- MoSn₃S₇Te [P3m1, trigonal]: vdW-DF3-opt2 DOS near EF (about ±0.4 eV) 0.418 states/eV per atom
- NbSn2PtTe7Se [Pm], -2.25% uniaxial strain along [001], other dimensions held: HSE06 DOS near EF (about ±0.4 eV) 0.336 states/eV per atom
- C14H14N4Se6 [P-1]: N12 DOS near EF (about ±0.4 eV) 0.139 states/eV per atom
- La₉Fe₂Sn₃ [P-3m1, trigonal]: vdW-DF-cx DOS near EF (about ±0.4 eV) 0.775 states/eV per atom
- FeCo₁₀Ni [Pmm2, orthorhombic], under 10 GPa pressure: r2SCAN DOS near EF (about ±0.4 eV) 0.759 states/eV per atom, DOS spin polarization near EF -65.78 %, largest atomic spin magnetic moment 2.669 Bohr magnetons
- SnPbSi4CGe5 [R3]: mTASK DOS near EF (about ±0.4 eV) 0.092 states/eV per atom
- Zr₈SiC₃ [R-3m, rhombohedral]: MGGAC DOS near EF (about ±0.4 eV) 0.475 states/eV per atom
- NbAs2 [Pa-3]: revTPSS DOS near EF (about ±0.4 eV) 1.268 states/eV per atom
- Ti₄CO₂N [P4/mmm, tetragonal]: mTASK DOS near EF (about ±0.4 eV) 0.456 states/eV per atom
- HfTaRu₂O₈ [C2/m, monoclinic]: r2SCAN DOS near EF (about ±0.4 eV) 0.344 states/eV per atom, DOS spin polarization near EF -88.40 %, largest atomic spin magnetic moment 1.165 Bohr magnetons
- SmAuGe [Cmc2₁, orthorhombic], (0001)-plane biaxial strain: -3%: PBEsol DOS near EF (about ±0.4 eV) 2.595 states/eV per atom, largest atomic spin magnetic moment 5.542 Bohr magnetons, ΔE vs. the undeformed cell 19.36 meV/atom, direction-averaged in-plane stress σip (positive for tension) -4.704 GPa
- ordered W₀.₇₅Mo₀.₂₅Ge₀.₅Si₁.₅ [Pm, monoclinic], uniaxial [010] strain of +3%, laterally clamped: LDA DOS near EF (about ±0.4 eV) 0.171 states/eV per atom